Calculated properties

| Compound | Space group | Case | Functional | Remark | Result |
|---|---|---|---|---|---|
| polar orthorhombic (Pca21) ZrO₂ with Zn on 3.12% of the cation sites and W on 3.12% of the cation sites | - | zero pressure, single Zr₃₀ZnWO₆₄ SQS realization, uniform (no nucleation or domain walls) switching through the tetragonal phase | DFT-PBEsol | not checked against measurements | ferroelectric switching barrier 34.9 meV per formula unit; ΔE between final and initial polarization states, E_final − E_initial, with dopants kept on their original sites -0.9 meV per formula unit; Ps along c (ΔP/2) 53.4 μC cm⁻² |
| magnesium oxide (MgO) | #225 | lead incorporated on the magnesium sublattice, net magnetization 1 μB (q = +1), 0 μB (q = 0) | DD-r²SCAN + one-dimensional multiphonon theory with HSE06 coupling | other routes probably dominate; such values missed their lab check badly, and real capture can be far faster | σn (direct multiphonon, 300 K, q = +1) 2.1e-23 cm² |
| Si0.5Ge0.5(100)-(2×1), with one H on each dimer atom | - | etch step F2(g) → F (on a further Si) + F (on the site's own Si), with the surface's Ge-Si (the named bond) parted, and Ge-H formed (the first reaction of F2 near the Si-Ge back bond of (*Ge)2(*GeH)SiH), near the site: one Ge that starts bonded to Si at 2.39, Si at 2.40, Si at 2.44 and Ge at 2.45 Å, 1.22 nm² cell | HSE06-D3(BJ)//r²SCAN+rVV10 | its k-points omit Γ, so the gap may be too wide; one random arrangement of the alloy | theoretical electronic gap of the starting thin slab model, counting surface states 2.07 eV; energy of the highest occupied state of the initial slab, referenced to vacuum -5.27 eV; vacuum-aligned LUMO level of the starting slab -3.20 eV; theoretical thin-slab energy gap with the products still on the surface, taking surface states into account 1.71 eV |
| bare amorphous Al2O3 | - | one impact of a neutral 35 eV Ar atom, incident along the normal, aimed at a point 0.1 Å from the highest Al atom, on a line that passes 0.10 Å from Al 0.5 Å below the top and 1.69 Å from O at the top, slab at 0 K, at the moment of the greatest force on the projectile | DFT (r2SCAN) | not checked against measurements; one trajectory, not a mean; a learned potential made the glass | potential energy referenced to the undisturbed surface and a distant projectile 17.67 eV |
| ordered Mg₀.₅Zn₀.₅O | #26 | iridium incorporated on the magnesium sublattice, ordered alloy | DD-RSH-CAM | - | zero-phonon transition energy for electron capture by the q = +2 defect 3.01 eV; reorganisation energy λ for electron capture by a centre of charge +2 1.24 eV; mean phonon energy of the q → q − 1 electron-capture transition with q = +2 83 meV; lower bound on the HR factor for electron capture at charge +2 14.9; classical barrier for nonradiative electron capture in the +2 charge state 0.64 eV; emission peak energy for radiative electron capture in charge state +2 1.78 eV |
| germanium (Ge) | #227 | substitutional C on the Ge site at a perfect screw dislocation, Burgers vector 1/2⟨110⟩, line along ⟨110⟩, core structure: glide set, reconstructed with a double period, one defect per 16.1 Å of line | dielectric-dependent r²SCAN hybrid on r²SCAN geometries | the same calculation in r2SCAN missed its lab check in Si; an electronic state is unsure | binding energy to the dislocation in charge state 0 (positive = attractive) 0.29 eV |
| m-hafnium oxide | - | pair made of carbon incorporated on the oxygen sublattice and tungsten incorporated on the hafnium sublattice, charge -1, spin 1/2, on the O site with 4 Hf at a mean 2.20 Å, about C1 symmetry, nucleus: C with 1 W at 1.85 Å and 3 Hf at 2.26 to 2.32 Å, part of the defect, 1.85 Å from the atom with the most spin | PBEsol on HSE06 geometries | - | ¹³C isotropic hyperfine parameter a_iso -8.91 MHz; axial component b of the carbon-13 hyperfine tensor (A∥ = a + 2b) 2.97 MHz; Voronoi spin population of the atom -0.028 electrons |
| silicon (Si) | #227 | Ca_i at the core of the undissociated 60° dislocation, Burgers vector 1/2⟨110⟩, line along ⟨110⟩, glide plane (111), core structure: glide set, with a 5/7 ring and its core atoms paired along the line, one defect per 15.4 Å of line | DFT (r2SCAN) | this method missed its lab check; the clean dislocation would itself be charged | binding energy to the dislocation in charge state +2 (positive = attractive) 2.92 eV |
| free-standing (001) slab of polar orthorhombic (Pca21) ZrO₂ with 12 cation layers | - | polar axis along c, 2 H₂O adsorbed on each surface and 1 H⁺ transferred from the positive to the negative surface per 27 Å² cell | LDA on r²SCAN+rVV10 geometries | not checked against measurements; rough, as the bare film leaves this phase | reaction energy ΔE_rxn for H₂O uptake (per cell, bare-film reference, negative if downhill) -8.382 eV |
| nickel monosilicide (NiSi) | #62 | isolated [001] wire in vacuum, 1.51 nm in diameter,, 84 atoms/cell, cell formula Ni₄₂Si₄₂, 300 K, I ∥ wire axis, site-projected within atomic spheres | DFT (r2SCAN) | partly reconstructed from the ideal cut | G_undercoordinated/G_total (ballistic) 58.0 % |
| pristine Cu(111) | - | C atom (bonded to O and Ru, and to Cu of the surface; one of 2 alike) of intact adsorbed RuCpEt(CO)2, adsorbed at an areal density of 1.14/nm² | PBEsol ΔSCF on r²SCAN+rVV10 geometries | its lab check passed, but had no case like this | C 1s BE (vs. EF, one-point calibration to experiment) 286.06 eV |
| distorted form of the adsorbate-free c-TaN(100) surface | - | surface N atom (bonded to 4 Ta, and to C of the adsorbate; 0.3 Å above the adsorbate-free surface's top heavy atom) beside intact adsorbed EtCOOH, adsorbed at an areal density of 0.65/nm² | PBEsol ΔSCF on r²SCAN+rVV10 geometries | its lab check passed, but had no case like this; the thin slab distorts; the surface is metastable, as it has a lower form; the slab is probably too thin, so it may be 0.4 eV off; at best metastable, as a reacted form is lower | N 1s BE (vs. EF, one-point calibration to experiment) 398.72 eV; N 1s BE shift from the substrate signal 0.09 eV |
| gas-phase formation of SiH₂BrI and HI from SiH₂I₂ and HBr by protonolysis | - | - | ωB97X-D3(BJ) | - | ΔSr(T = 298 K, P = 1 bar) 6.3 J/(mol K); ΔZPVE from reactants to products -0.9 kJ/mol |
| amorphous Ga2O3 | - | O atom (bonded to 3 Ga; 3.74 Å from the defect) at interstitial H (charge +1; as a hydroxyl; nearest metals Ga at 2.4 Å, Ga at 2.5 Å, Ga at 2.7 Å, Ga at 3.0 Å and Ga at 3.5 Å) | HSE06 on r²SCAN geometries | such values missed their lab check; a learned potential made the glass; includes a lasting rearrangement of the glass | ¹⁷O quadrupolar coupling constant C_Q 2.84 MHz |
| an O vacancy near the interface of SiO2 on the polar faces of 4H-SiC (model 3) | - | 1.9 Å into the amorphous SiO2 from interface 1, the Si face, (0001), of 4H-SiC against SiO2, total charge 0, reaction: Si-Si + H2 → Si-H + H-Si | DFT (r2SCAN) | one path at one site in one model; the reactants have a lower arrangement; not checked against measurements | forward energy barrier 1.73 eV; reaction energy, ΔE -0.87 eV |
| an isolated pair of neutral Lu and Ta atoms | - | lowest electronic state found, spin-unrestricted | scalar-relativistic ωB97M-V | unlike r2SCAN's | Nα − Nβ at R = 0.45 Å 2; Nα − Nβ at R = 0.8 Å 0.00; Nα − Nβ at R = 1.4 Å 2; Nα − Nβ at R = 1.5 Å 2; Nα − Nβ at R = 1.6 Å 2; Nα − Nβ at R = 1.8 Å 2 |
| clean GaAs(110) | - | reaction Si2H6(g) → SiH3* + SiH3* (dissociative adsorption; SiH3 goes to the Ga atom and SiH3 to the As atom) at two top atoms that face each other across a trough (bare Ga and bare As), 1.35 nm² cell | rev-vdW-DF2//r²SCAN+rVV10 | not checked against measurements | ΔE_ads before reaction (negative if bound) -0.51 eV; energy of reaction, from isolated reactants to product -0.27 eV |
| O dangling bond (backed by one Al and one H) near the interface of amorphous Al2O3 on monolayer WSe2 | - | 0.9 Å into the amorphous Al2O3 from interface 2, total charge 0, reaction: O-H + H′2 → O-H′ + HH′ | HSE06+D3(BJ) + transition-state theory with a kT/h prefactor | one path at one site in one model; an end point may not be fully relaxed; more than one step, with one saddle converged; not checked against measurements | log10 kf (kf in s⁻¹, ZPE-corrected) at 125 °C -7.0; log10 kf (kf in s⁻¹, ZPE-corrected) at 400 °C 1.4; log10 of the ZPE-corrected reverse rate constant in s⁻¹ at 125 °C -7.0; log10 of the ZPE-corrected reverse rate constant in s⁻¹ at 400 °C 1.4 |
| α-cristobalite SiO₂(101) surface with 4.9 single silanol groups/nm² | - | reaction O-Zr(NMe2)2(OH)* + H2O → O-Zr(NMe2)(OH)2* + HNMe2 (co-reactant's ligand exchange; following O-H* + Zr(NMe2)4 → O-Zr(NMe2)3* + HNMe2 and then O-Zr(NMe2)3* + H2O → O-Zr(NMe2)2(OH)* + HNMe2; the grafted Zr is bonded to one O and one OH of the surface), computational cell spanning 1.63 nm^2 | transition-state theory on rev-vdW-DF2//r²SCAN+rVV10 | r2SCAN+rVV10 missed its lab check on barriers; a barrierless path may exist; a lower path may exist | decadic logarithm of the rate of passage over the barrier (s⁻¹ per empty site) starting from gas at 1 Torr and 400 °C 5.0; log10 of the rate constant (s⁻¹) for reaction from the adsorbed state at 100 °C 8.5; log10 of the rate constant (s⁻¹) for reaction from the adsorbed state at 200 °C 9.4; log10 of the rate constant (s⁻¹) for reaction from the adsorbed state at 300 °C 10.0; log10 of the rate constant (s⁻¹) for reaction from the adsorbed state at 400 °C 10.5 |
| amorphous ZnSnO3 | - | one H2O molecule | transition-state theory on rev-vdW-DF2 on r²SCAN+rVV10 geometries | not checked against measurements; a learned potential made the glass; for the intact gas, which may also react with the glass; may be too low, as a cell with no path isn't counted; uncertain by an order of magnitude or more; a real film may be far more permeable | log₁₀ P in mol/(m·s·Pa) at 200 °C (dilute gas, median over one cell) -46.7; log₁₀ P in mol/(m·s·Pa) at 400 °C (dilute gas, median over one cell) -37.7 |
| tetragonal (P42/nmc) ZrO₂ with S on 1.56% of the anion sites | - | no external stress, supercell composition Zr₃₂O₆₃S | DFT-PBEsol | the same calculation in r2SCAN+rVV10 missed its lab check | total energy difference with respect to the polar Pca2_1 polymorph 39.1 meV per formula unit |
| clean (101) face of TiO₂ in the anatase structure | - | surface Ti atom (bonded to 5 O, and to Cl of the adsorbate; 0.8 Å below the adsorbate-free surface's top heavy atom) beside intact adsorbed SiMe3Cl, adsorbed at an areal density of 0.86/nm² | HSE06 ΔSCF on r²SCAN+rVV10 geometries | its lab check passed, but had no case like this; at best metastable, as a reacted form is lower; less sure for a transition metal in a compound | Ti 2p3/2 BE shift from the substrate signal -0.11 eV |
| amorphous oxide of Ga and Zn in the atomic ratio 2:1 | - | O atom (bonded to 3 Ga; 2.45 Å from the defect) at an O vacancy holding one H (charge -1; as H on metal; the missing O was bonded to 3 Ga; nearest metals Ga at 1.5 Å, Ga at 1.7 Å, Ga at 2.1 Å, Zn at 3.6 Å and Ga at 3.6 Å) | HSE06 on r²SCAN geometries | such values missed their lab check; a learned potential made the glass; metals trap two of the electrons | ¹⁷O quadrupolar coupling constant C_Q 5.42 MHz |
| H-decorated C_O defect in the near-interface region of a-Al₂O₃ on bixbyite In₂O₃(001) | - | located in bixbyite-type In₂O₃ at a distance of 2.5 Å from interface 1 | hybrid DFT (HSE06) | one site in one model; the passivant doesn't stay bonded at the defect; its depth differs with its charge | net spin magnetic moment in charge state +7 0.00 μ_B |